Simulation summary

hexagonal MoW3Se8 in P-6m2, (0001) biaxial strain, ε = -1% / GFN1-xTB (tight binding) / CBM effective mass: 0.80 m_0
Cd2SeTe in Cm, +2% biaxial strain in the (001) plane / r2SCAN / CBM effective mass: 0.09 m_0
monoclinic In3Ga2ScN6 in C2/m, ε_[001] = +3%, uniaxial / PBEsol / CBM effective mass: 0.13 m_0
MgZnF4 in I41/amd / PBE / CBM effective mass: 0.47 m_0
cubic Co2CaS4 in Fd-3m / PBEsol / CBM effective mass: 0.58 m_0
SrTi2B2O7 in R32 / r2SCAN (remark: doubtful) / CBM effective mass: 4.56 m_0
kalsilite (AlKSiO4) in P63, (11-20) biaxial strain, ε = -3% / optB88-vdW / CBM effective mass: 0.50 m_0
monoclinic Ge3Si3N8 in C2, (001) biaxial strain, ε = -0.8% / PBEsol / CBM effective mass: 0.39 m_0